Simulation summary

r²SCAN gives Cl₄GaNa(111) in P2₁2₁2₁, no. 19 a surface energy of 0.11 J/m².

TDDFT on the F centre (PBE0, in an embedded cluster) gives OSr₂Te in P4/nmm, no. 129 a mean energy of the F centre's absorption band by TDDFT of 2.23 eV, a photon energy of the lowest part of the F centre's band by TDDFT of 2.10 eV and a splitting of the F centre's band by TDDFT of 0.39 eV.

r2SCAN+rVV10 predicts that La2Si3O9 in P63/m has a volume of 14.2 Å³ per atom.

r²SCAN predicts that A15 PdV₃(211) has a work function of 4.02 eV.

r²SCAN gives Ag₅Mg₂Sn(201) in Pbam, no. 55 a work function of 4.30 eV.

r2SCAN+U gives Ca₁₆Cr₁₅O₄₈Se in P1̄, no. 2 a density of 4.47 g/cm³ and an energy above competing phases of 54 meV/atom.

the study of doping limits (r2SCAN, against HSE06's band edges) gives BaN₂O₂Si₂ in Pbcn, no. 60 a n-type doping limit below the conduction-band bottom of 0.43 eV and a p-type doping limit above the valence-band top of 1.34 eV.

r²SCAN gives IrO₁₆Zr₇ in P1, no. 1 a volume of 11.5 Å³ per atom.

a search for hops corrected in HSE06 (with a learned potential, which alone relaxed some or all structures) gives ScV3O9 in C2/c a migration barrier for interstitial H in all three directions, by HSE06 of 0.625 eV.

r²SCAN gives BaCa₂O₇Ti₂(110) in I4/mmm, no. 139 a surface energy of 1.08 J/m².

r2SCAN+rVV10 predicts that GaLa₂Te in Cmcm, no. 63 has a volume of 31.1 Å³ per atom.

DD-RSH-CAM predicts that Li2SiO3 in Cmc21 has a calculated excess of the least direct gap over the band gap by DD-RSH-CAM of 0.35 eV.

r2SCAN+rVV10 gives ClNZr in R3̄m, no. 166 a density of 4.50 g/cm³, an energy above competing phases of -194 meV/atom and a cohesive energy of 6.22 eV/atom.

a learned potential (on structures that it relaxed and DFT didn't) gives O₆SnTi₂ in P4₂/mnm, no. 136 (ion: Cu, by: interstitial, directions: 1) a migration barrier for interstitial Cu along the easiest path, by a learned potential of 0.797 eV.

derived from a search for surface states (r2SCAN) predicts that LaTe₃Y in Fddd, no. 70 (remark: may differ on a face or cut of like energy) has a share of the crystal's semilocal gap that the face keeps of 97 %.

r2SCAN+rVV10 gives Ca₂GaNSn(012) in P2₁/m, no. 11 a surface energy of 0.66 J/m².